AlSbSe (P2_1/m) / rev-vdW-DF2 / electron effective mass m*: 0.62 m₀
LiLu2NbO6 (P2_1/c) / HSE06 hybrid DFT / electron effective mass m*: 1.26 m₀
C20H18 (C2) / HSE06+D3 / electron effective mass m*: 3.13 m₀
C12H12N2Te2 (P-1), +1.5% uniaxial strain along [001] / r2SCAN+rVV10 / electron effective mass m*: 1.15 m₀
Ga2Al2NP3 (P3m1) / TASK / electron effective mass m*: 0.24 m₀
Hf3ZrO8 (I-42m), (001) biaxial strain, ε = -2% / DFT (PBEsol) / electron effective mass m*: 0.96 m₀
P4SO6 (P2_1/c), 3 GPa / PBEsol+D3(BJ) / electron effective mass m*: 1.20 m₀
monoclinic FeNbO4 (P2/c), (001) biaxial strain, ε = +2% / DFT (PBEsol) (remark: doubtful: two programs disagree under PBEsol) / electron effective mass m*: 2.60 m₀
C7H3F2N (P21/m), at 3 GPa / mBJ / electron effective mass m*: 6.87 m₀
C18H12N4 (P-1) / HSE06+D3(BJ) / electron effective mass m*: 1.37 m₀
GdInS2 (R-3m) / MS-B86bl / electron effective mass m*: 2.10 m₀
SiF4 (C2/c), (001) biaxial strain, ε = +2% / rVV10 / electron effective mass m*: 0.63 m₀